Calculated properties

At the r2SCAN on HSE06 geometries level, interstitial Fe in zinc-blende GaAs (F-43m) (charge +1, spin 3/2, about C3v symmetry, nucleus: As with 4 Ga at 2.47 to 2.49 Å and 1 Fe at 2.88 Å, 2.88 Å from the atom with the most spin, mean of 3 alike) shows a C_Q(⁷⁵As) of 33.9 MHz and an atomic spin population (Voronoi partitioning) of -0.009 electrons.